the In4ZnPd(101) surface (P4/mmm, no. 123) (14.8 Å thick) was studied in r2SCAN+SOC, where its work function equals 4.1 eV.

Within r²SCAN, the Ir4FeRu4(101) surface (I4/mmm, no. 139) (6.8 Å thick) is found to have a magnetization M of 0.4 Bohr magnetons per atom.

Neutral Sb_{Sc} in Zn2ScSbO6 (R3, no. 146) (40-atom supercell, referenced to the pure elements) was studied in MACE-MPA-0 (machine-learned potential), where its defect formation enthalpy ΔHf equals 6.4 eV.

Within r²SCAN, the GaIn2Sc2N5(010) surface (Immm, no. 71) (4.6 Å thick) is found to have an EA of 3.1 eV.

the Ni4PdCo2(11-20) surface (R3m, no. 160) (5.0 Å thick) was studied in r²SCAN, where its magnetization M equals 1.0 Bohr magnetons per atom.

The (010) surface of La2PdNiCu (P21/m) (8.3 Å film) was studied in HSE, where its work function equals 2.8 eV.

Experiment gives TaB2 (P6/mmm) a work function of 4.09 eV (298 K). the hexagonal TaB2(10-11) surface (12.4 Å thick) was studied in HSE, where its work function equals 4.4 eV.

Within HSE, Ga7As5Sb2 (R3m, no. 160) is found to have an E_form of -0.4 eV per atom.

Cd substituting for Ga in Y2Zn4GaAl3 (P-4m2) (1 in 4) was studied in r²SCAN, where its substitution energy equals 0.5 eV.

Within BLYP, neutral V_{In} in Al3InP3As (R3m, no. 160) (supercell of 32 atoms) (remark: doubtful: the moment doesn't fit the electron count, so bands are partly filled on this k-mesh) is found to have a calculated largest energy gap near the Fermi level of 1.116 eV and a calculated gap between the highest occupied and lowest unoccupied levels of 0.000 eV.

Within MACE-MPA-0 (machine-learned potential), Sc substituting for Ta in TaTe4 (C2/c) (1 in 6) is found to have a substitution energy of -1.5 eV.

Within r²SCAN, a (11-20)-oriented slab of GaTi6N (~12 Å thick, indexed on the ordered crystal's axes, outermost Ti replaced by Zr) is found to have a work function of 3.5 eV.